Simulation summary

At the DFT-HSE06 level, Ir6 Mn1 Ti5 (space group Immm) shows a DOS within ~0.4 eV of EF of 0.320 states/eV per atom, a spin polarization near the Fermi level of 2.05 % and a largest single-site spin moment (m_max) of 4.266 Bohr magnetons.
At the DFT-r2SCAN level, Nb replacing Zr in Pd1 Si1 Zr1 (space group Pnma) (1 of 8 replaced) shows a substitution energy E_sub of 1.1 eV.
According to v2-sregTM, the (110) surface of HfMnIr2 (space group Fm-3m) (4.4 Å film) has an electron work function of 4.4 eV.
According to HSE12s, CaMg2ZnN (space group P4/mmm) has a volume per atom of 18 Å3/atom.
At the vdW-DF-cx level, a neutral Ga vacancy (next to 2 N) in Ga4Al4N5As3 (space group Cm) (32-atom cell, from the pure elements) (remark: doubtful: it includes the strain energy of another functional's geometry) shows an E_form of 0.2 eV.
At the GAM level, La2 Nb1 O8 Ta1 (space group P2) (remark: doubtful) shows a calculated largest energy gap near the Fermi level of 3.174 eV and a calculated gap between the highest occupied and lowest unoccupied levels of 3.174 eV.
According to r2SCAN-L, the (10-10) face of Ge7 Ta10 (space group P-31m) (film 13.4 angstroms in thickness) has an electron work function of 4.6 eV.
According to DFT-HSE06, Cd replacing In in Ag1 In2 Mn1 Te4 (space group I-42m) (1 of 8 replaced) has a total spin moment ms of the cell of 17.75 Bohr magnetons and a largest single-site spin moment (m_max) of 4.445 Bohr magnetons.
At the DFT-HSE06 level, Ca4 Ir1 (space group Pm-3m) shows a DOS within ~0.4 eV of EF of 0.508 states/eV per atom.
At the DFT-HSE06 level, a neutral Se interstitial in Zn8S3Se4Te (space group Pm) (32-atom cell) shows a calculated largest energy gap near the Fermi level of 1.941 eV and a calculated gap between the highest occupied and lowest unoccupied levels of 1.941 eV.
At the PET-OMat-S (machine-learned potential) level, a neutral B monovacancy (site 4 of 6) in B20 Na3 (space group Cmmm) (46-site supercell, μ_B at the B-rich limit) shows an E_form of 3.4 eV.
At the SevenNet-0 (machine-learned potential) level, the (10-10) face of Ca1 Pd2 Sn1 (space group P6_3/mmc) (film 11.8 angstroms in thickness) shows a surface formation energy of 1.0 J m-2.
At the DFT-HSE06 level, the (110) face of Se4 Zr5 (space group I4/m) (film 21.9 angstroms in thickness) shows a calculated electronic band gap of 0.0 eV.
At the DFT-HSE06 level, the (110) face of Bi2 Mg1 Sn1 (space group I-42d) (film 14.2 angstroms in thickness) shows a calculated Eg (direct) of 0.675 eV.
At the DFT-r2SCAN level, a neutral Ge vacancy in LaTiGe3 (space group P63/mmc) (30-atom cell, from the pure elements) shows an E_form of 2.0 eV.
At the DFT-r2SCAN level, a neutral Sr monovacancy in La3 Sc1 Se8 Sr3 (space group R-3m) (supercell size: 30 atoms, reference: pure elements) shows an E_form of 2.3 eV.